CrBiO$_{3}$ (space group #221), cell parameters taken from TiBiO$_{3}$; TASK; net magnetic moment μ 0.60 μB per atom [lab value: unstrained CrBiO3 (C2/c): saturation moment per atom = 0.01 μB (in a saturating field, approximate weak net moment of antiferromagnet, below 120 K)]